{"compound": "reactant complex of the gas-phase protolysis Sn(N(CH3)2)4 + HCOOH → Sn(N(CH3)2)3(HCOO) + HN(CH3)2", "system": "total electron spin 0", "method": "r2SCAN-D4//ωB97X-D3(BJ)", "remark": "not checked against measurements", "enthalpy at 298 K relative to the separated reactants [kJ/mol]": -57.8}
{"compound": "Sb-substituted Ge dangling-bond site (two Ge and one O back-bonds) near the GeO2/Ge(001) interface", "system": "Ge side of interface 1, d = 0.8 Å", "method": "hybrid DFT (HSE06)", "remark": "one site in one model", "net spin moment (charge state +1) [μB]": 1, "length of the Sb atom's shortest bond, to Ge (charge state +1) [Å]": 2.623, "intrinsic atomic orbital (IAO) charge of the Sb atom (charge state +1) [e]": 0.30, "largest Hirshfeld spin of one atom, on Sb (charge state +1) [μB]": 0.70}
{"compound": "ZnO:Nb (P6₃mc) with [Nb] = 5.9×10²⁰ cm⁻³ (1.39% of Zn sites)", "system": "q = 0 dopants in a periodic supercell, undoped-host r2SCAN lattice parameters, site symmetry Cs, scalar-relativistic", "method": "TASK on r2SCAN geometries", "remark": "the same calculation in HSE06 missed its lab check; another form is close in energy, and other methods may prefer it", "optical effective mass along c (undoped host with as many electrons in rigid bands) [m_e]": 0.447, "optical effective mass perpendicular to c (undoped host with as many electrons in rigid bands) [m_e]": 0.467}
{"compound": "amorphous InGaO_x (In/Ga = 1/5)", "system": "Ga atom (bonded to 4 O; 2.88 Å from the defect) at an O vacancy holding two H (charge +2; as one H on metal and a hydroxyl; the missing O was bonded to 3 Ga; nearest metals Ga at 1.9 Å, Ga at 2.2 Å, Ga at 2.3 Å, In at 3.5 Å and Ga at 3.7 Å)", "method": "LAK on r2SCAN geometries", "remark": "such values missed their lab check; a learned potential made the glass", "quadrupole coupling C_Q of ⁷¹Ga [MHz]": -15.3}
{"compound": "clean (110) surface of molybdenum", "system": "O atom (bonded to C, and to 2 Mo of the surface; one of 2 alike) of intact adsorbed Cr(CO)6, at a coverage of 0.89/nm²", "method": "r2SCAN ΔSCF on r2SCAN+rVV10 geometries", "remark": "its lab check passed, but had no case like this", "core-level O 1s binding energy (from the Fermi level, calibrated to one measured line) [eV]": 531.28}
{"compound": "SiH3SiH2 adsorbed on Si-terminated IrSi(011) (axes b < a < c) precovered with 4.4 PF3 per nm²", "system": "surface cell area 1.57 nm²", "method": "optB88-vdW//rev-vdW-DF2", "remark": "the same calculation in rev-vdW-DF2 missed its lab check on clean surfaces; the surface itself rearranges; a bond is so stretched that an adsorbate may be little more than its pieces; an adsorbate has partly split", "change in adsorption energy from the clean surface (positive if weaker) [eV]": 1.48}
{"compound": "gas-phase In(CH3)3 + Si2Cl6 silylation product complex before separation into In(SiCl3)(CH3)2 and SiCl3CH3", "system": "total electron spin 0", "method": "r2SCAN-D4//ωB97X-D3(BJ)", "remark": "not checked against measurements", "enthalpy at 298 K relative to the separated reactants [kJ/mol]": -108.2}
{"compound": "reaction Al(CH3CH(CH2)CH3)(acac)* → Al(CH3CH(CH2)CH3)* + acac* on Al/Cu-terminated θ-CuAl2(101)", "system": "acac: acetylacetonate", "method": "rev-vdW-DF2", "Al-O distance in the transition state (breaking bond) [Å]": 2.71, "magnitude of the transition state's imaginary frequency (rigid slab) [cm-1]": 64, "net Bader charge on the adsorbate in the transition state [e]": -0.56, "zero-point correction to the forward barrier [eV]": -0.03}
{"compound": "IGZO (InGaZnO4)", "space_group": "P2/m, #10", "system": "missing In atom complexed with a H interstitial defect, ordered cation arrangement, at the In site with 6 O nearest neighbours, mean distance 2.19 Å, net magnetization 1 μB in charge state +1 and 0 μB in charge state 0", "method": "DFT (r2SCAN)", "remark": "one charge is never the lowest (negative U); the spin is unsure; this method missed its lab check", "transition level above valence band (+1/0) [eV]": 0.46, "transition level below conduction band (+1/0) [eV]": 1.33}
{"compound": "OH-terminated α-Al2O3(0001) with 15.3 bridging OH nm⁻²", "system": "band of the C-H stretch of CH bonded to two C and Ru (5 modes per cell) at the reacting site after the step O-H* + RuCp2 → O-Ru(C5H5)* + CpH, cell area 1.4 nm²", "method": "DFT (PBEsol)", "remark": "not checked against measurements; the product may have lower forms", "infrared intensity (per cell, field normal to the surface) [km/mol]": 4.9}
{"compound": "one Si atom on free-standing graphene with a six-atom hole (one ring)", "method": "RPBE-D3(0) on r2SCAN+rVV10 geometries", "remark": "r2SCAN+rVV10 missed the one such barrier measured; the top is no saddle, but the path's highest minimum; partly strain, at r2SCAN+rVV10's lattice constant", "energy relative to the free atom (at the transition state for passing through) [eV]": -6.93, "energy relative to an adatom on the pristine sheet (at the transition state for passing through) [eV]": -6.50}
{"compound": "SiH2Cl2* scission to SiH2Cl* + Cl* on Si-terminated CoSi2 (111) precovered by 9.0 Cl nm⁻²", "system": "surface cell area 1.12 nm²", "method": "optB88-vdW//rev-vdW-DF2", "remark": "the same calculation in rev-vdW-DF2 missed its lab check on clean surfaces' barriers; the surface itself rearranges; the barrier may be too high, as the path starts above the reactants' lowest state; may include a further rebuilding of the surface", "activation barrier from the adsorbed reactant [eV]": 3.63}